Calculated properties

formula, symmetry, method, theoretical excess of the smallest direct bandgap over the fundamental bandgap at the DD-RSH-CAM level [eV]
NaIn2GaF6, Fm-3m, DD-RSH-CAM with spin-orbit coupling, 0.00
Sr3Au2O6, "Pmmm, #47", DD-RSH-CAM with spin-orbit coupling, 0.00
PbBrF, P4/nmm, DD-RSH-CAM with spin-orbit coupling, 0.00
KBrCl2, "Pa-3, #205", DD-RSH-CAM with spin-orbit coupling, 0.04
RbHS, P21/m, DD-RSH-CAM with spin-orbit coupling, 0.00
Na2Li2AgCl5, "Immm, #71", DD-RSH-CAM with spin-orbit coupling, 0.59
KCaCl3, "Pm-3m, #221", DD-RSH-CAM, 0.32
Rb2H2TeSe, "C2/m, #12", DD-RSH-CAM with spin-orbit coupling, 0.00
LiBaLaCl6, "P3, #143", DD-RSH-CAM with spin-orbit coupling, 0.00
Mg3ScO3N, "P4/nmm, #129", DD-RSH-CAM, 0.00
Cs3BiBr6, "P4_2/m, #84", DD-RSH-CAM with spin-orbit coupling, 0.10
SnIBr, "Imma, #74", DD-RSH-CAM with spin-orbit coupling, 0.00